DFT results

1. Bi1 Ir1 Zr1 (F-43m): DFT-r2SCAN relative energy of the ZrBeSi-type form 510 meV per atom
2. Mg1 Na1 Sb1 (F-43m): DFT-r2SCAN relative energy of the ZrBeSi-type form 48 meV per atom